Computed values

compound  space group  case  functional  remark  median free path ℓ of the phonons that carry heat [nm]  median speed of heat-carrying phonons [km s⁻¹]  median lifetime of heat-carrying phonons [ps]
rhombohedral Cr4S3Se3  R3, #146  for T = 600 K  r2SCAN  -  29  2.8  9.4
Be2TeSe  P-4m2  at 300 K  r2SCAN  -  120  2.6  46
tetragonal P4SiSr4  P4_2/nmc, #137  for T = 300 K  r2SCAN+rVV10  -  88  2.8  27
cubic sodium hydride  Fm-3m, #225  for T = 300 K  r2SCAN  -  28  3.0  8.4
triclinic Ca2Mg(PO4)2·2H2O  P-1, #2  for T = 600 K  r2SCAN  -  6.5  3.7  1.7
rhombohedral cadmium monosulfide  R3m, #160  for T = 300 K  r2SCAN+rVV10  -  100  1.7  48
defect stannite ZnGa2Se4  I-42m  at 600 K  r2SCAN  -  43  2.1  20
monoclinic AlCrLa3S7  P2_1, #4  for T = 600 K  r2SCAN  -  14  2.5  5.3
orthorhombic Ba3In2MoO9  Immm, #71  for T = 300 K  r2SCAN  -  9.0  2.6  3.5
rhombohedral O6TeTl6  R-3, #148  for T = 300 K  r2SCAN  -  3.5  1.1  3.7
tetragonal AgOPTh  P4/nmm, #129  for T = 600 K  r2SCAN  These force constants put the top of the spectrum at 499 cm⁻¹, where frozen waves give 563, so the fit is doubtful  4.3  2.2  2.6
monoclinic Mn2RhSe4  Cm, #8  for T = 300 K  r2SCAN  -  11  1.9  5.7